formula; space group; case; method; remark; result
a-InGaO (In:Ga = 1:2); -; "O atom (of those within 4 Å) whose 1s level changes most at an O vacancy holding one H (charge -1; with two electrons trapped on metals)"; HSE06 ΔSCF on r2SCAN geometries; "not checked against measurements; a learned potential made the glass; some sites may ionize in a larger cell; most sites are probably less stable than at charge +1"; scatter (1σ) of the core-level O 1s binding-energy shift (over 5 sites) 0.46 eV
cubic Si; Fd-3m; uniaxial strain εzz, z ⊥ (100), εxx = εyy = εxy = 0; DFT-r2SCAN; -; "strain energy (at 1.2% tensile strain) 1.5 meV/atom; strain energy (at 3% tensile strain) 9.4 meV/atom; strain energy (at 6% tensile strain) 36.7 meV/atom; strain energy (at 9% tensile strain) 80.7 meV/atom; strain energy (at 12% tensile strain) 139.9 meV/atom; strain energy (at 15% tensile strain) 213.0 meV/atom"
amorphous Al2O3 surface with an F coverage of 7.2 nm⁻²; -; reaction AlCl* + F* + HCl(g) → AlCl2* + HF(g) at a top Al atom (originally bonded to 2 O and 2 F), 1.11 nm² supercell; HSE06-D3(BJ)//r2SCAN+rVV10; "not checked against measurements; a state may be metastable; one patch of a glass that a learned potential made; the surface is metastable, as it has a lower form"; reaction energy of the ligand's uptake 0.22 eV
amorphous In-Ga-Zn-O (In:Ga:Zn = 2:1:1); -; "O atom (bonded to 4 In; 2.78 Å from the defect) at an O vacancy holding two H (charge 0; as two H on metals; the missing O was bonded to 1 In, 1 Ga and 1 Zn; nearest metals Zn at 1.5 Å, Ga at 2.0 Å, In at 2.2 Å, Ga at 2.8 Å and Zn at 3.7 Å)"; DFT-r2SCAN; "not checked against measurements; a learned potential made the glass; with the core hole its sign may differ"; "initial-state O 1s binding-energy shift (relative to its element's mean in the defect-free film) -0.05 eV; initial-state O 1s binding-energy shift (relative to the same atom without the defect) -0.06 eV"